Simulation summary

formula, symmetry, case, method, remark, result
Si₃C₂Ge, C2, "neutral silicon vacancy (VSi) (next to 3 C and 1 Ge), 36-atom supercell, referenced to the pure elements", LDA, doubtful: it includes the strain energy of another functional's geometry, energy of formation 1.64 eV
MgZnGaAl3O8, R3m, -, PBE+D3(BJ), -, mixing enthalpy with respect to R-3m Zn₂GaAl₃O₈ and R-3m Mg₂GaAl₃O₈ -1.532 meV/atom
GaAl₅, C2/m, "(100) surface plane, 12.1 Å thick", MACE-MPA-0 (machine-learned potential), -, surface energy per unit area 1.02 J m-2
NbPbS₂, P6₃/mmc, "substitutional tellurium on the sulfur site (TeS), 1 in every 16 substituted", SevenNet-0 (machine-learned potential), -, substitution energy 1.10 eV